DFT results

Crystal; Symmetry; System; Theory; Remark; Result
Zr2Au2In; P4/mbm; -; PBEsol; -; mean density of states in a window of roughly ±0.2 eV centred on E_F 0.619 states/eV per atom
Hf3Ti2N5; C2/m; -0.75% (100) biaxial strain; PBE; -; "mean density of states in a window of roughly ±0.2 eV centred on E_F 0.392 states/eV per atom; strain energy E_s 1.833 meV/atom; mean in-plane normal stress in the tension-positive convention -3.628 GPa"
La2MnFeO6; R-3; -; PBE; not the ground state; "mean density of states in a window of roughly ±0.2 eV centred on E_F 0.291 states/eV per atom; DOS spin polarization near E_F -99.84 %; highest spin moment of any atom 3.540 Bohr magnetons"
RuCoSi2; P4/mmm; +3% biaxial strain in the (001) plane; PBEsol; -; "mean density of states in a window of roughly ±0.2 eV centred on E_F 0.480 states/eV per atom; mean in-plane normal stress in the tension-positive convention 13.48 GPa"